Simulation summary

- KNd2S3 (P63/mmc): r2SCAN meta-GGA density 4.44 g/cm³, energy above competing phases 16 meV/atom, states at Fermi level 0.24 per eV per atom
- ThRhCd2 (Fm-3m): r2SCAN meta-GGA density 10.67 g/cm³, energy above competing phases 475 meV/atom, cohesive energy 3.45 eV/atom, states at Fermi level 0.89 per eV per atom